Calculated properties

Crystal	Case	Method	Remark	Result
bare a-InGaZnO4	reaction H2 → H* + H* (dissociative adsorption), slab area 1.16 nm² per cell	rev-vdW-DF2//r2SCAN+rVV10	not checked against measurements; one patch of a glass that a learned potential made	pre-reaction adsorption energy (negative = energetically favorable) -0.16 eV; reaction energy (from the separated reactants to the product, at the best site found) -0.87 eV
a-In–Ga–Zn–O with cation ratio In:Ga:Zn = 4:1:1	H atom (of a hydroxyl; nearest O at 0.974 and 1.88 Å; its O has In at 2.06 Å (which has 5 O), In at 2.12 Å (6 O)) at interstitial H (charge -1; as a hydroxyl; nearest metals Zn at 2.2 Å, In at 2.4 Å, In at 2.6 Å, Ga at 2.7 Å and Zn at 3.2 Å)	DFT-r2SCAN	such values missed their lab check, which had only other elements; a learned potential made the glass; the structure isn't a minimum in HSE06; metals trap two of the electrons, and in HSE06 such forms are almost never as stable as charge +1; includes a lasting rearrangement of the glass	²H NMR quadrupolar coupling parameter C_Q 0.261 MHz; η (EFG) 0.09
a-In–Ga–Zn–O with cation ratio In:Ga:Zn = 3:1:1	O atom (bonded to 3 In and 1 Zn; 2.97 Å from the defect) at an O vacancy holding one H (charge -1; as H on metal; the missing O was bonded to 2 In and 2 Zn; nearest metals Ga at 1.6 Å, In at 1.6 Å, Zn at 2.1 Å, Ga at 3.2 Å and Zn at 3.4 Å)	DFT-r2SCAN	not checked against measurements; a learned potential made the glass; it may ionize in a larger cell; metals trap two of the electrons, and in HSE06 such forms are almost never as stable as charge +1; without the cell's charged background, about 0.2 eV higher per unit of positive charge; with the core hole its sign may differ	initial-state O 1s core-level binding energy shift relative to the O average in the defect-free film -0.15 eV; change in the atom's initial-state O 1s binding energy on introducing the defect -0.27 eV
w-GaN:La with La at 8.33% of cation sites	(0001) layer biaxially strained by -2%, one quasi-random Ga44La4N48 structure, one polar domain	r2SCAN+rVV10	this method missed its lab check	d33,f along the film normal 1.81 pm/V
amorphous SiO2 with 4.1×10¹⁴ OH/cm²	reaction O-H* + Hf(NEtMe)4 → O-Hf(NEtMe)3* + HNEtMe (Hf(NEtMe)4 = tetrakis(ethylmethylamido)hafnium) at a full inhibitor layer of bis(dimethylamino)dimethylsilane (bound by SiMe2(NMe2)2 + H* → SiC4H12N* + C2H7N; 2.1 per nm²), simulation cell cross-section 1.45 nm²	ωB97M-V//r2SCAN+rVV10	not checked against measurements; from a constrained structure, not a true saddle; one patch of a glass that a learned potential made; the slab has a lower form	transition-state energy relative to the separated reactants -0.20 eV; ΔE‡ (from the adsorbed state) 0.69 eV
RP-phase Sr3Hf2O7	stress-free, space group Cmc21, the ideal Ruddlesden-Popper cell's axes a ≤ b, single domain at 0 K and fixed strain	r2SCAN+rVV10 with PBEsol's Born charges and ε∞	not checked against measurements	lowest eigenvalue of ε(0) 16.8; intermediate principal static relative permittivity 22.8; largest principal static dielectric constant 32.1
gaseous MoO(OH)	name: hydroxooxomolybdenum	binary-encounter-Bethe (BEB) theory on Hartree-Fock orbitals with an ωB97M-V threshold	not checked against measurements; Hartree-Fock's electronic state may differ from DFT's	k_iz (Maxwellian, T_e = 2 eV) 3e-16 m³/s; k_iz (Maxwellian, T_e = 3 eV) 1.9e-15 m³/s; k_iz (Maxwellian, T_e = 5 eV) 1.1e-14 m³/s; k_iz (Maxwellian, T_e = 10 eV) 5.1e-14 m³/s
the reaction NiO(CH2CHCH2)* → Ni(CH2CHCH2)* + O* on Ni(111)	-	rev-vdW-DF2	this method puts whole depositions too far uphill	reaction energy relative to isolated adsorbed species, without coadsorbate interactions 0.22 eV
reaction Ru(Cp)* + O* → Ru(cyclo[CCHCHCHCH])* + OH* on Ru(10-15)	-	r2SCAN+rVV10//rev-vdW-DF2	this method puts whole depositions too far uphill	reaction energy relative to isolated adsorbed species, without coadsorbate interactions 0.43 eV
(0001) surface of β-Si3N4 with NH2 and NH coverages of 6.0 and 6.0 nm⁻²	C atom (in C4H8O; bonded to 3 H and C) of reacted butanal (turned into C4H10NO (with NH2 from the slab, on Si)), adsorbed at an areal density of 0.67/nm²	HSE06 ΔSCF on r2SCAN+rVV10 geometries	not checked against measurements; other products may be lower	core-level C 1s binding-energy shift (relative to C bonded to 3 H and C in gaseous butanal) -1.20 eV
the aqueous conversion of [MnCl2(H2O)4] (octahedral, sextet) to [MnCl2(H2O)2] (tetrahedral, sextet)	balanced by liquid water	PBE0-D3(BJ)/SMD//B3LYP-D4 with no outer waters	not checked against measurements	standard Gibbs free energy change at 25 °C -3.9 kJ/mol
the aqueous cleavage of the Si-O bond of Si(OSiH3)F2-OSiH3 (a cluster model of SiO2) by water (helped by F⁻)	3 further explicit waters, etchant at 1 mol/L, associative path	ωB97M-V/SMD//B3LYP-D4	this method missed its lab check	ΔG‡(25 °C, largest rise from reactants or any earlier minimum) 41.3 kJ/mol; log10 of the Eyring rate constant per bond (s⁻¹) at 25 °C and 1 M etchant 5.6; log10 of the bimolecular Eyring rate constant per bond (L mol⁻¹ s⁻¹, 25 °C, dilute limit) 5.6